DFT results

When Na substituting for Cd adjacent to H at an interstitial site in zinc-blende CdTe (charge 0, C3v symmetry) is calculated with r²SCAN, the bond length H-Te (at the defect, 64-site cell, one k-point) is 1.663 Å, the mean distance from Na to 3 Te neighbours (for the defect's Na, 64-site cell, one k-point) is 2.996 Å and the net spin moment is 0 μB.